Calculated properties

Q: What does HSE06+D3(BJ) give for ZnAs<sub>2</sub>F<sub>12</sub> [P-1] (at 3 GPa)?
A: The calculated smallest direct gap is 7.085 eV.

Q: What does HSE06 give for SnSr<sub>2</sub>H<sub>8</sub> [C2/m]?
A: The calculated band gap is 3.19 eV.

Task: estimate the LDA result for In<sub>3</sub>Te<sub>4</sub> [R-3m] (ε_[1-100] = +1.6%, uniaxial).
Answer: calculated band gap 0.00 eV

Q: What does r²SCAN give for NpN [Fm-3m] (remark: doubtful)?
A: The shear modulus (Hill average) is 46.09 GPa, the Young's modulus (Hill average) is 127.0 GPa, the elastic constant C11 is 307.6 GPa, the elastic constant C12 is 104.9 GPa, the elastic constant C44 is 25.46 GPa and the Poisson's ratio (Hill average) is 0.377.

Q: What does HISS+SOC give for PtSnNbSe<sub>6</sub> [R3]?
A: The calculated band gap is 0.00 eV.

Q: What does r²SCAN give for AuAg [P21/m] (on the lattice of AuIn) (remark: doubtful)?
A: The mean Fermi velocity is 10.77 10⁵ m/s.

Q: What does vdW-DF2 give for Zr2Ru3CoSi2Ge [Amm2] (remark: doubtful: it includes the strain energy of another functional's geometry)?
A: The formation energy is -0.35 eV per atom.

Q: What does PBEsol give for Zn<sub>2</sub>HgBe<sub>2</sub>Te<sub>5</sub> [I-4m2] (remark: doubtful)?
A: The mean electronic relative permittivity is 9.662 and the long-wavelength refractive index (mean over directions) is 3.108.